{"compound": "CsZnInF6", "space_group": "Imma", "method": "PBE", "magnetic moment [μB/atom]": 0.00}
{"compound": "MgCdSi2P4", "space_group": "Pc", "method": "r²SCAN", "magnetic moment [μB/atom]": 0.00}
{"compound": "LiBe2CrO4", "space_group": "R3m", "method": "r2SCAN+U", "magnetic moment [μB/atom]": 0.00}
{"compound": "1T-tungsten ditelluride", "method": "r2SCAN+rVV10", "magnetic moment [μB/atom]": 0.00}
{"compound": "LiPbSbTe3", "space_group": "Cm", "method": "r²SCAN", "magnetic moment [μB/atom]": 0.00}
{"compound": "Mn2Th4P3N4", "space_group": "I4/mmm", "method": "r²SCAN", "magnetic moment [μB/atom]": 0.00}
{"compound": "TlYZrS6", "space_group": "Imm2", "method": "r2SCAN+rVV10", "magnetic moment [μB/atom]": 0.00}
{"compound": "KMnFeP2", "space_group": "P42/mmc", "method": "r2SCAN+rVV10", "magnetic moment [μB/atom]": 0.00}
{"compound": "gadolinium dioxymonocyanamide (Gd2O2(CN2))", "space_group": "P-3m1", "method": "PBE", "magnetic moment [μB/atom]": 0.00}
{"compound": "magnesium metagermanate ilmenite", "method": "r2SCAN0", "magnetic moment [μB/atom]": 0.00}
{"compound": "Li4CuAlSe4", "space_group": "P21/m", "method": "r2SCAN+rVV10", "magnetic moment [μB/atom]": 0.00}
{"compound": "Hf5Ga4Pb", "space_group": "Pmmn", "method": "r²SCAN", "magnetic moment [μB/atom]": 0.00}